Computed values

When InTaSe₂ in P6̄m2, hexagonal (+4.5% shear strain between [0001] and [1-100]) is calculated with DFT (PBEsol), the mean nearest-neighbour (NN) spacing is 2.664 angstrom, the minimum distance from Ta to its nearest neighbors is 2.571 angstrom and the longest Ta–neighbour distance in the first coordination sphere is 2.573 angstrom.
We ran r2SCAN meta-GGA on chromium mononitride in I4/mmm, tetragonal and found that its polycrystalline shear wave velocity is 5.610 km/s and its Debye temperature from elastic wave velocities is 889.3 K.
We ran HSE03 on a nanosheet of Cr₄S₃OBr₄ (+1% biaxial strain in its plane) and found that its highest spin magnetic moment among all atomic sites is 3.105 μ_B.
We ran HSE06@PBE on Sn₅MgO₆ in P4mm, tetragonal and found that its calculated bandgap is 1.13 eV.